We ran LAK on r2SCAN geometries on an O atom (bonded to 1 In and 2 Ga; 2.62 Å from the defect) at interstitial H (charge -1; as H on metal; nearest metals Zn at 1.6 Å, In at 2.1 Å, Zn at 2.8 Å, In at 3.0 Å and Ga at 3.3 Å) in a-InGaZnO$_4$ (remark: such values missed their lab check; a learned potential made the glass; usually not the lowest form at this charge) and found that its oxygen-17 quadrupolar coupling C_Q is 6.35 MHz.
We ran HSE06 on r2SCAN geometries on an O atom (bonded to 4 In; 3.79 Å from the defect) at an O vacancy holding one H (charge +1; as H on metal; the missing O was bonded to 4 In; nearest metals In at 2.0 Å, In at 2.4 Å, In at 2.5 Å, In at 2.6 Å and In at 3.2 Å) in amorphous indium gallium oxide with an atomic In:Ga ratio of 3:1 (remark: such values missed their lab check; a learned potential made the glass) and found that its oxygen-17 quadrupolar coupling C_Q is -2.10 MHz.
When an interstitial H atom in hexagonal La$_2$O$_3$ [P$\bar{3}$m1] (defect charge 0, electron spin 1/2, symmetry close to trigonal D$_{3d}$) is calculated with HSE06 hybrid DFT (remark: this charge is never the stable one), the total hydrogen spin population is 0.66 electrons, the total lanthanum spin population is 0.00 electrons and the total oxygen spin population is 0.35 electrons.
When TiAl$_2$ [I4$_1$/amd] is calculated with RPBE//rev-vdW-DF2, the formation energy from the elements is -0.42 eV/atom.